At the r²SCAN level, Y3Ni7Cu2 (space group R-3m) shows an Y 4d PDOS at EF (states/eV/Y atom) of 0.45, a Ni 3d PDOS at EF (states/eV/Ni atom) of 0.65 and a Cu 3d PDOS at EF (states/eV/Cu atom) of 0.11. At the r²SCAN+rVV10 level, Ba2CuZrS5 (space group Cmc21) shows a Ba 5d PDOS at EF (states/eV/Ba atom) of 0.049, a Cu 3d PDOS at EF (states/eV/Cu atom) of 0.98, a Zr 4d PDOS at EF (states/eV/Zr atom) of 0.092 and a S 3p PDOS at EF (states/eV/S atom) of 0.46.